Computed values

Calculations on Mg3 Pb1 Se2 Te2 (Amm2) with PBEsol yield a lowest q = 0 optical phonon frequency ν_opt (minus sign if imaginary) of 19.15 cm^-1, an average electronic part of the relative permittivity of 7.218 and a direction-averaged n(0) of 2.687.
Calculations on Ta2ZrWC2 (P3m1) with r2SCAN (remark: doubtful) yield a room-temperature resistivity of 39.4 uOhm cm.
With LDA, we obtain for ruthenium (Ru) (+3% [0001] uniaxial strain, lateral dimensions fixed) a lowest q = 0 optical phonon frequency ν_opt (minus sign if imaginary) of 187.6 cm^-1.
Calculations on sodium thioantimonate (Na3SbS4) (P-43m) with PBEsol yield a Poisson's ratio (Hill) of 0.380, a speed of sound (longitudinal, polycrystalline) of 3.717 km s⁻¹, a transverse sound velocity vt of the polycrystalline aggregate of 1.635 km s⁻¹ and a Debye temperature (elastic) of 179.9 K.
Calculations on Ge1 Si3 Sn2 (I-4m2) with PBEsol+SOC yield a heat of formation of 0.15 eV atom⁻¹.
Calculations on Mn2AlGe (I4mm) (+1% uniaxial strain along [110]) with optPBE-vdW (remark: doubtful: the average over energy may be far from the value at the Fermi level itself, and can even change the other way) yield a mean density of states in a window of roughly ±0.2 eV centred on EF of 0.703 states/eV per atom.
With r2SCAN, we obtain for InAgSn8 (C222) a lowest q = 0 optical phonon frequency ν_opt (minus sign if imaginary) of 11.25 cm^-1.
With MACE-MPA-0 (machine-learned potential), we obtain for KRb3Pd2H4 (Amm2) (-2.4% uniaxial strain along [010]) a lowest q = 0 optical phonon frequency ν_opt (minus sign if imaginary) of 42.05 cm^-1.
With PBEsol, we obtain for SrPd2Ga (R-3m) a room-temperature resistivity of 11.9 uOhm cm.
Calculations on Ag2 Cs1 Na1 Se2 (P-3m1) with MS-PBEl (remark: doubtful: the gap is so narrow that the bands may be inverted) yield a harmonic mean of the directional hole effective masses of 0.106 mₑ.
With N12-SX, we obtain for Ag3 S3 Ta1 Te1 (R3m) a calculated bandgap energy of 2.59 eV.
With PBEsol, we obtain for Ba1 S4 Tl2 (Cccm) a lowest q = 0 optical phonon frequency ν_opt (minus sign if imaginary) of 30.82 cm^-1.
With r2SCAN, we obtain for AuI (F-43m) a length of lattice vector a of 6.462 Å, a mass density of 7.973 g/cm³, an average nearest-neighbour interatomic distance of 2.798 Å and a mean interatomic distance between gold and its 4 nearest neighbouring atoms of 2.798 Å. Experiment gives AuI (tetragonal, P42/ncm) a density of 8.25 g/cm³.
With r2SCAN, we obtain for Rh1 Ti2 (I4/mmm) a lowest q = 0 optical phonon frequency ν_opt (minus sign if imaginary) of 173.8 cm^-1.
With SevenNet-l3i5+D3(BJ) (machine-learned potential), we obtain for Hf2SnS6 (C2/m) a G_VRH of 25.77 GPa, a Hill Young's modulus EH of 64.46 GPa and a Poisson's ratio (Hill) of 0.251.
With r2SCAN+D3(BJ)-ATM, we obtain for sodium orthotantalate (Na3TaO4) (C2/m) a calculated bandgap energy of 2.93 eV.